compound & symmetry & functional & result \\
\hline
InAlSe$_{2}$ & C2/m, No. 12 & HSE06 & calculated band gap 0.00 eV \\
RbTlInNbTe$_{4}$ & I222, No. 23 & r²SCAN & volume 38.2 Å³/atom \\
RbK2ScBr6 & R3, No. 146 & vdW-DF2 & volume 39.1 Å³/atom \\
Ni3InSnSe2 & R-3m & HSE06 & energy of formation -0.40 eV/atom \\